[transition-state theory on optB88-vdW//r2SCAN+rVV10] bare Ru(0001) slab, bis(2,4-dimethylpentadienyl)ruthenium adsorbed on a full inhibitor layer of acetylacetone (enol) (bound by Hacac → C5H7O2* + ½ H2; 2.5 per nm²), 1.57 nm² cell (remark: not checked against measurements; with estimated vibrations): Arrhenius activation energy of molecular desorption at 250 °C = 0.89 eV, common logarithm of k_des in s⁻¹ for the molecularly adsorbed species leaving intact at 150 °C = 8.3, common logarithm of k_des in s⁻¹ for the molecularly adsorbed species leaving intact at 250 °C = 10.3, common logarithm of k_des in s⁻¹ for the molecularly adsorbed species leaving intact at 350 °C = 11.7
[transition-state theory on optB88-vdW//r2SCAN+rVV10] a-Si3N4 with an areal density of 4.3 per nm² for NH2 and 4.3 per nm² for NH, bis(ethylbenzene)molybdenum adsorbed on a full inhibitor layer of butanal (bound by butanal → C4H8O*; 0.9 per nm²), 1.16 nm² cell (remark: not checked against measurements; crowded by its periodic images; one patch of a glass that a learned potential made; the slab has a lower form; with estimated vibrations): Arrhenius activation energy of molecular desorption at 250 °C = 1.26 eV, common logarithm of k_des in s⁻¹ for the molecularly adsorbed species leaving intact at 150 °C = 3.4, common logarithm of k_des in s⁻¹ for the molecularly adsorbed species leaving intact at 250 °C = 6.3, common logarithm of k_des in s⁻¹ for the molecularly adsorbed species leaving intact at 350 °C = 8.2
[transition-state theory on ωB97M-V//r2SCAN+rVV10] a-SiO2 with a surface OH coverage of 4.1 per nm², trimethylindium adsorbed on a full inhibitor layer of (dimethylamino)trimethylsilane (bound by SiMe3(NMe2) + H* → SiC3H9* + C2H7N; 2.8 per nm²), 1.45 nm² cell (remark: not checked against measurements; one patch of a glass that a learned potential made; the slab has a lower form; with estimated vibrations): Arrhenius activation energy of molecular desorption at 250 °C = 0.59 eV, common logarithm of k_des in s⁻¹ for the molecularly adsorbed species leaving intact at 150 °C = 9.2, common logarithm of k_des in s⁻¹ for the molecularly adsorbed species leaving intact at 250 °C = 10.6, common logarithm of k_des in s⁻¹ for the molecularly adsorbed species leaving intact at 350 °C = 11.5
[transition-state theory on r2SCAN+rVV10] amorphous Al2O3 with 7.2 OH per nm², N,N-dimethylaniline adsorbed, 1.11 nm² cell (remark: not checked against measurements; one patch of a glass that a learned potential made; the slab has a lower form): Arrhenius activation energy of molecular desorption at 250 °C = 1.26 eV, log10 A (s⁻¹), molecular desorption, 250 °C = 19.3, common logarithm of k_des in s⁻¹ for the molecularly adsorbed species leaving intact at 150 °C = 4.3, common logarithm of k_des in s⁻¹ for the molecularly adsorbed species leaving intact at 250 °C = 7.2, common logarithm of k_des in s⁻¹ for the molecularly adsorbed species leaving intact at 350 °C = 9.1, common logarithm of k_des in s⁻¹ for the molecularly adsorbed species leaving intact at 450 °C = 10.5
[transition-state theory on rev-vdW-DF2//r2SCAN+rVV10] bare W(110) slab, (cyclopentadienyl)tris(dimethylamido)hafnium adsorbed on a full inhibitor layer of butanal (bound by butanal → C4H7O* + ½ H2; 4.0 per nm²), less one molecule per cell,, 1.48 nm² cell (remark: not checked against measurements; with estimated vibrations): Arrhenius activation energy of molecular desorption at 250 °C = 0.70 eV, common logarithm of k_des in s⁻¹ for the molecularly adsorbed species leaving intact at 150 °C = 10.7, common logarithm of k_des in s⁻¹ for the molecularly adsorbed species leaving intact at 250 °C = 12.3
[transition-state theory on optB88-vdW//r2SCAN+rVV10] a-TiO2 with a surface OH coverage of 4.1 per nm², tetrakis(dimethylamido)hafnium adsorbed on a full inhibitor layer of trimethoxy(propyl)silane (bound by Si(nPr)(OMe)3 + H* → SiC5H13O2* + CH4O; 2.0 per nm²), less one molecule per cell,, 1.46 nm² cell (remark: not checked against measurements; one patch of a glass that a learned potential made; with estimated vibrations): Arrhenius activation energy of molecular desorption at 250 °C = 1.15 eV, common logarithm of k_des in s⁻¹ for the molecularly adsorbed species leaving intact at 150 °C = 5.4, common logarithm of k_des in s⁻¹ for the molecularly adsorbed species leaving intact at 250 °C = 8.0, common logarithm of k_des in s⁻¹ for the molecularly adsorbed species leaving intact at 350 °C = 9.8
[transition-state theory on optB88-vdW//r2SCAN+rVV10] a-HfO2 with a surface OH coverage of 6.7 per nm², tetrakis(dimethylamido)hafnium adsorbed on a full inhibitor layer of ethanol (bound by EtOH + OH* → C2H5O* + H2O; 5.9 per nm²), 1.19 nm² cell (remark: not checked against measurements; one patch of a glass that a learned potential made; with estimated vibrations): Arrhenius activation energy of molecular desorption at 250 °C = 0.98 eV, common logarithm of k_des in s⁻¹ for the molecularly adsorbed species leaving intact at 150 °C = 7.4, common logarithm of k_des in s⁻¹ for the molecularly adsorbed species leaving intact at 250 °C = 9.7, common logarithm of k_des in s⁻¹ for the molecularly adsorbed species leaving intact at 350 °C = 11.2
[transition-state theory on r2SCAN+rVV10] bare Mo(110) slab, benzoic acid adsorbed, 1.12 nm² cell: Arrhenius activation energy of molecular desorption at 250 °C = 4.30 eV, log10 A (s⁻¹), molecular desorption, 250 °C = 19.9, common logarithm of k_des in s⁻¹ for the molecularly adsorbed species leaving intact at 150 °C = -31.4, common logarithm of k_des in s⁻¹ for the molecularly adsorbed species leaving intact at 250 °C = -21.6, common logarithm of k_des in s⁻¹ for the molecularly adsorbed species leaving intact at 350 °C = -14.9, common logarithm of k_des in s⁻¹ for the molecularly adsorbed species leaving intact at 450 °C = -10.2
[transition-state theory on rev-vdW-DF2//r2SCAN+rVV10] bare TiN(100) surface, H2O adsorbed on a full inhibitor layer of ethanol (bound by EtOH → C2H5O* + ½ H2; 6.7 per nm²), 1.78 nm² cell (remark: r2SCAN+rVV10 missed its lab check on layers' densities and losses; the reference surface relaxed to a lower form): Arrhenius activation energy of molecular desorption at 250 °C = 0.82 eV, common logarithm of k_des in s⁻¹ for the molecularly adsorbed species leaving intact at 150 °C = 7.3, common logarithm of k_des in s⁻¹ for the molecularly adsorbed species leaving intact at 250 °C = 9.2, common logarithm of k_des in s⁻¹ for the molecularly adsorbed species leaving intact at 350 °C = 10.5, common logarithm of k_des in s⁻¹ for the molecularly adsorbed species leaving intact at 450 °C = 11.4
[transition-state theory on r2SCAN+rVV10] bare Cu(111) slab, RuO4 adsorbed on a full inhibitor layer of diethyl sulfide (bound by Et2S → C4H9S* + ½ H2; 2.7 per nm²), less one molecule per cell,, 1.48 nm² cell (remark: not checked against measurements; with estimated vibrations): Arrhenius activation energy of molecular desorption at 250 °C = 3.99 eV, log10 A (s⁻¹), molecular desorption, 250 °C = 17.0, common logarithm of k_des in s⁻¹ for the molecularly adsorbed species leaving intact at 150 °C = -30.5, common logarithm of k_des in s⁻¹ for the molecularly adsorbed species leaving intact at 250 °C = -21.4, common logarithm of k_des in s⁻¹ for the molecularly adsorbed species leaving intact at 350 °C = -15.3
[transition-state theory on optB88-vdW//r2SCAN+rVV10] hydroxylated m-ZrO2(-111), bridging OH coverage 4.5 nm⁻², tetrakis(dimethylamido)hafnium adsorbed on a full inhibitor layer of aniline (bound by aniline + OH* → C6H6N* + H2O; 2.3 per nm²), less one molecule per cell,, 1.33 nm² cell (remark: not checked against measurements; with estimated vibrations): Arrhenius activation energy of molecular desorption at 250 °C = 1.22 eV, common logarithm of k_des in s⁻¹ for the molecularly adsorbed species leaving intact at 150 °C = 4.5, common logarithm of k_des in s⁻¹ for the molecularly adsorbed species leaving intact at 250 °C = 7.3, common logarithm of k_des in s⁻¹ for the molecularly adsorbed species leaving intact at 350 °C = 9.2
[transition-state theory on r2SCAN+rVV10] Cu2O(100) with 5.6 bridging OH per 100 Å² (model for the native oxide on copper), MoCl5 adsorbed on a full inhibitor layer of (dimethylamino)trimethylsilane (bound by SiMe3(NMe2) + H* → SiC3H9* + C2H7N; 2.8 per nm²), 1.43 nm² cell (remark: not checked against measurements; its electronic state is in doubt; the adsorbed precursor is ionized, so this holds only at about one per cell; with estimated vibrations): Arrhenius activation energy of molecular desorption at 400 °C = 0.86 eV, log10 A (s⁻¹), molecular desorption, 400 °C = 16.4, common logarithm of k_des in s⁻¹ for the molecularly adsorbed species leaving intact at 250 °C = 8.0, common logarithm of k_des in s⁻¹ for the molecularly adsorbed species leaving intact at 400 °C = 9.9, common logarithm of k_des in s⁻¹ for the molecularly adsorbed species leaving intact at 550 °C = 11.1
[transition-state theory on r2SCAN+rVV10] clean C54-TiSi2(001) surface, tricarbonyl(trimethylenemethane)ruthenium adsorbed on a full inhibitor layer of butanal (bound by butanal → C4H7O* + H*; 3.8 per nm²), 1.57 nm² cell (remark: not checked against measurements; the inhibitors move aside, over an unknown barrier; the slab has a lower form; with estimated vibrations): Arrhenius activation energy of molecular desorption at 250 °C = 0.54 eV, log10 A (s⁻¹), molecular desorption, 250 °C = 17.6, common logarithm of k_des in s⁻¹ for the molecularly adsorbed species leaving intact at 150 °C = 11.1, common logarithm of k_des in s⁻¹ for the molecularly adsorbed species leaving intact at 250 °C = 12.3
[transition-state theory on HSE06-D3(BJ)//r2SCAN+rVV10] native oxide of molybdenum, modeled as amorphous MoO3 with 4.1 OH per nm², tricarbonyl(2,3-dimethylbutadiene)ruthenium adsorbed, 1.46 nm² cell (remark: not checked against measurements; an electron probably moves on adsorption; one patch of a glass that a learned potential made): Arrhenius activation energy of molecular desorption at 250 °C = 0.74 eV, common logarithm of k_des in s⁻¹ for the molecularly adsorbed species leaving intact at 150 °C = 9.7, common logarithm of k_des in s⁻¹ for the molecularly adsorbed species leaving intact at 250 °C = 11.4, common logarithm of k_des in s⁻¹ for the molecularly adsorbed species leaving intact at 350 °C = 12.6
[transition-state theory on rev-vdW-DF2//r2SCAN+rVV10] bare Ir(111), RuO4 adsorbed, 1.02 nm² cell (remark: this method missed its lab check on desorption; a lower, reacted state exists): Arrhenius activation energy of molecular desorption at 250 °C = 2.73 eV, common logarithm of k_des in s⁻¹ for the molecularly adsorbed species leaving intact at 150 °C = -15.1, common logarithm of k_des in s⁻¹ for the molecularly adsorbed species leaving intact at 250 °C = -8.9, common logarithm of k_des in s⁻¹ for the molecularly adsorbed species leaving intact at 350 °C = -4.7, common logarithm of k_des in s⁻¹ for the molecularly adsorbed species leaving intact at 450 °C = -1.6
[transition-state theory on r2SCAN+rVV10] amorphous InGaZnO4 with 6.9 OH per nm², HfCl4 adsorbed on a full inhibitor layer of (dimethylamino)trimethylsilane (bound by SiMe3(NMe2) + H* → SiC3H9* + C2H7N; 3.4 per nm²), less one molecule per cell,, 1.16 nm² cell (remark: not checked against measurements; it binds more strongly between the inhibitors; one patch of a glass that a learned potential made; the slab has a lower form; with estimated vibrations): Arrhenius activation energy of molecular desorption at 250 °C = 0.39 eV, log10 A (s⁻¹), molecular desorption, 250 °C = 16.5, common logarithm of k_des in s⁻¹ for the molecularly adsorbed species leaving intact at 150 °C = 11.8, common logarithm of k_des in s⁻¹ for the molecularly adsorbed species leaving intact at 250 °C = 12.7